| formula | symmetry | theory | remark | hole mass (harmonic mean over directions) [m_e] |
|---|---|---|---|---|
| GaZnInO4 | R3m | LDA | doubtful | 1.073 |